formula & system & functional & remark & Fermi energy relative to the Si VBM at which charge states +2 and 0 are equally stable [eV] \\
\hline
near-interface O vacancy in interface model 3 of SiO₂ on Si(001) & a-SiO₂ side, 5.6 Å from interface 1, site with 2 Si nearest neighbors & TASK & one site in one model; one charge is only metastable; the same calculation in HSE06 missed its lab check & -1.61 \\